Calculated properties

ZnMgHgS2Se (space group Pm)
functional: DFT (PBEsol)
directional harmonic mean hole mass ⟨1/mh*⟩⁻¹: 0.201 m0
ω_max(Γ) of the simulation cell: 337.3 cm^-1
mixing energy relative to HgZn2S2Se and HgMg2S2Se in the R3m structure: 5.524 meV per atom